We ran r2SCAN on BCRe2Y in Cmcm and found that its crystal density is 11.72 g/cm³, its cohesive energy is 6.99 eV/atom and its N(E_F) is 0.376 per eV per atom.
When PrCo2B2 in I4/mmm is calculated with r2SCAN, the crystal density is 7.23 g/cm³, the energy relative to competing phases is -66 meV/atom and the N(E_F) is 0.38 per eV per atom.
When CsMgF3 in R-3m is calculated with r2SCAN+rVV10, the crystal density is 4.23 g/cm³, the energy relative to competing phases is 83 meV/atom and the cohesive energy is 4.52 eV/atom.
We ran r2SCAN on ZrNiP in P63/mmc and found that its crystal density is 6.80 g/cm³, its energy relative to competing phases is -46 meV/atom, its cohesive energy is 5.83 eV/atom and its N(E_F) is 0.56 per eV per atom.
When SrMg2Sb2 in P-3m1 is calculated with r2SCAN, the crystal density is 4.15 g/cm³, the energy relative to competing phases is -119 meV/atom and the cohesive energy is 3.00 eV/atom. As measured, SrMg2Sb2 (P-3m1) has a density of 4.2 g/cm³ (Al2CaSi2 type, X-ray density).
When Cu2O9Si2Zn4 in Cmc2_1 is calculated with r2SCAN, the crystal density is 4.43 g/cm³, the energy relative to competing phases is 56 meV/atom and the cohesive energy is 4.76 eV/atom.
We ran r2SCAN on As4Fe4KSr in P4/mmm and found that its crystal density is 5.19 g/cm³, its cohesive energy is 3.78 eV/atom and its N(E_F) is 0.56 per eV per atom.
We ran r2SCAN on wurtzite-derived Mg2N3P and found that its crystal density is 3.10 g/cm³ and its energy relative to competing phases is -240 meV/atom.